DFT results

crystal; system; theory; remark; result
O at the Σ7 (321)[-111] symmetric tilt grain boundary in bcc Mo; one solute atom per 0.93 nm²; PBEsol; only its sign in r2SCAN was checked against measurements; Rice-Wang strengthening energy per solute atom (positive = strengthening, negative = embrittling), solute left at its as-cleaved site -1.42 eV
interstitial F at the (101)[010] symmetric tilt grain boundary in θ-CuAl₂; one solute atom per 0.92 nm²; r2SCAN; "not checked against measurements; a lower structure of the clean boundary exists"; "Rice-Wang ΔW_sep per solute, most favorable free-surface site on either side of the fracture (< 0 embrittling) -0.67 eV; W_sep(segregated) − W_sep(clean), solute at the lowest-energy site on either fracture surface -0.12 J/m^2; surface segregation energy from an interstitial site in bulk CuAl₂, solute at its most stable site on either fracture surface (negative if bound) -1.32 eV"
Si at the Σ9 (114)[1-10] symmetric tilt grain boundary in bcc W; one solute atom per 0.85 nm²; RPBE; only its sign in r2SCAN was checked against measurements; Rice-Wang strengthening energy per solute atom (positive = strengthening, negative = embrittling), solute left at its as-cleaved site -1.01 eV
Zn at the Σ9 (221)[1-10] symmetric tilt grain boundary in fcc Cu; one solute atom per 0.77 nm²; r2SCAN; only its sign was checked against measurements; "Rice-Wang ΔW_sep per solute, most favorable free-surface site on either side of the fracture (< 0 embrittling) -0.23 eV; W_sep(segregated) − W_sep(clean), solute at the lowest-energy site on either fracture surface -0.05 J/m^2"